Calculated properties

reaction Al(N(CH3)2)2(iPr-amd)* → Al(N(CH3)2)(iPr-amd)* + N(CH3)2* on Al/Cu-terminated θ-CuAl2(101), iPr-amd: N,N'-diisopropylacetamidinate by rev-vdW-DF2 (remark: this method missed its lab check) -> E_TS − E_IS, with the adsorbed reactant as initial state 0.21 eV, energy of the activated complex relative to the reactant in the gas phase -1.77 eV
•N≡Ga3 center near the interface of Al2O3 on GaN(0001), 1.1 Å into the GaN from interface 2, the N face, (000-1), of GaN against Al2O3, total charge 0, reaction: N• + H2 → N-H + H by RPBE (remark: one path at one site in one model; not checked against measurements) -> reaction energy from isolated reactants to isolated products -0.02 eV
non-polar orthorhombic (Pbcn) Hf0.5Zr0.5O2 with Se on 3.12% of the anion sites, zero external stress, random alloy modelled by one Hf16Zr16O62Se2 SQS by HSE06 on r²SCAN+rVV10 geometries (remark: not checked against measurements) -> ΔE_HOMO relative to the polar Pca2_1 phase, aligned at the anions -0.21 eV, ΔE_CBM vs polar Pca21 phase (anion alignment) 0.20 eV
gaseous Cu(nacnac)(PF3), name: (N,N'-dimethyl-2,4-pentanediiminato)(trifluorophosphine)copper by binary-encounter-Bethe (BEB) theory on G0W0 levels//ωB97X-D3(BJ) (remark: not checked against measurements) -> electron-impact ionisation rate coefficient for Maxwellian electrons at kT = 2 eV 1.3e-15 m³/s, electron-impact ionisation rate coefficient for Maxwellian electrons at kT = 3 eV 7.8e-15 m³/s, electron-impact ionisation rate coefficient for Maxwellian electrons at kT = 5 eV 4.3e-14 m³/s, electron-impact ionisation rate coefficient for Maxwellian electrons at kT = 10 eV 2.1e-13 m³/s
substrate-free graphene, one impact of a neutral 50 eV Ar atom, normal incidence, impact line 0.76 Å from one top C atom and 0.86 Å from another top C atom, slab at 0 K by r²SCAN molecular dynamics (remark: not checked against measurements; one trajectory, not a mean) -> number of bonds of the slab remaining broken among retained atoms, after relaxation 4, number of new bonds in the slab between the atoms that remain, after relaxing 3
non-crystalline In-Ga oxide of metal composition In:Ga = 1:1, O atom (bonded to 2 In and 1 Ga; 2.90 Å from the defect) at an O vacancy holding one H (charge +1; as H on metal; the missing O was bonded to 2 In and 2 Ga; nearest metals Ga at 2.1 Å, In at 2.2 Å, Ga at 2.4 Å, In at 2.9 Å and In at 3.4 Å) by r²SCAN (remark: not checked against measurements; a learned potential made the glass; the structure isn't a minimum in HSE06; without the cell's charged background, about 0.2 eV higher per unit of positive charge; with the core hole its sign may differ) -> initial-state O 1s core-level binding energy shift relative to the O average in the defect-free film -0.03 eV, initial-state O 1s core-level binding energy shift relative to the same atom in the defect-free structure 0.17 eV
CH2CH2OH adsorbed on Rh(111) precovered with 1.3 hfac per nm², 1.57 nm² cell, hfac: hexafluoroacetylacetonate by RPBE//rev-vdW-DF2 (remark: the same calculation in rev-vdW-DF2 missed its lab check on clean surfaces) -> formation energy relative to CH4(g), H2O(g) and H2(g) 2.41 eV
reaction CO* → C* + O* on Si-terminated NbSi2(10-12) precovered with 11.7 O per nm², in-plane cell area 1.53 nm² by harmonic transition-state theory on r²SCAN+rVV10//rev-vdW-DF2 (remark: the same calculation in rev-vdW-DF2 missed its lab check on clean surfaces' barriers; the layer has a lower arrangement that the search missed; the surface itself rearranges; may include a further rebuilding of the surface; any barrier to entering the layer is left out) -> log10 of the reactive sticking coefficient at 300 °C, neglecting site blocking by the layer 0.0